{"compound": "Zr2SnPtS8", "space_group": "C2/m", "system": "sheet, 2 layers", "method": "PBE+D3(BJ)", "cleavage energy [J/m²]": 0.3}
{"compound": "In6Se3Te2S", "space_group": "Cm, #8", "system": "two-dimensional crystal, 2-layer", "method": "r2SCAN+D4", "cleavage energy [J/m²]": 0.2}
{"compound": "Hf2ZrSe3Te3", "space_group": "Cm", "system": "sheet, 2 layers", "method": "PBE+D3(BJ)", "cleavage energy [J/m²]": 0.5}
{"compound": "Sn2S3Se", "space_group": "Pmc2_1, #26", "system": "two-dimensional crystal, 2-layer", "method": "PBE+D3(BJ)", "cleavage energy [J/m²]": 0.3}
{"compound": "NbSnS4", "space_group": "P2/m, #10", "system": "two-dimensional crystal, 2-layer", "method": "PBE+D3(BJ)", "cleavage energy [J/m²]": 0.4}
{"compound": "Sb2S2BrI", "space_group": "Pmn2_1, #31", "system": "two-dimensional crystal, 2-layer", "method": "PET-OMat-S+D3(BJ) (machine-learned potential)", "cleavage energy [J/m²]": 0.5}
{"compound": "GaAlTe2", "space_group": "P3m1", "system": "sheet, 1 layer", "method": "PBE+D3(BJ)", "cleavage energy [J/m²]": 0.3}
{"compound": "alpha-SnO", "space_group": "P4/nmm", "system": "sheet, 2 layers", "method": "DFT-LDA", "cleavage energy [J/m²]": 0.6}